anti-rutile-structured Ti₂N (111)–Tl (0001) interface | r2SCAN+rVV10 | work of separation: 1.44 J/m² | work of adhesion (at most twice the metal's surface energy): 0.94 J/m² | contact angle: 0 degrees | spacing: 2.50 Å